Simulation summary

Formula	Symmetry	System	Theory	Remark	Substitution energy [eV]
UNi4Zn	F-43m	Hf substituting for U, 1 in 4	r2SCAN-L	doubtful: it includes the strain energy of another functional's geometry	-0.90
Bi2Fe4O9	Pbam	Cd substituting for Bi, 1 in 4	GGA-PBEsol	not the ground state; doubtful	0.79
L12 AgPt₃	Pm-3m, #221	Pb at the Ag position, 1/8 substitution	HSE	doubtful: it includes the strain energy of another functional's geometry	-0.46
Co₁₂Mo₂WTa	P-6m2, #187	Nb at the Mo position, 1/6 substitution	r2SCAN+rVV10	doubtful: it includes the strain energy of another functional's geometry	-0.73
V₂NbTaN₄	P-6m2, #187	F at the N position (next to 3 Ta and 3 V), 1/16 substitution	vdW-DF-cx	doubtful: it includes the strain energy of another functional's geometry	1.90
SnCdNa₂S₄	I-4, #82	Ca at the Na position (site 2 of 2), 1/8 substitution	HSE	doubtful: it includes the strain energy of another functional's geometry	-0.27
4H(a)-TaSe₂	-	Na at the Ta position (site 3 of 3), 1/12 substitution	rVV10	-	1.55
AlWO₄	C2/m, #12	As at the O position (site 3 of 3), 1/24 substitution	GGA-PBEsol	-	9.49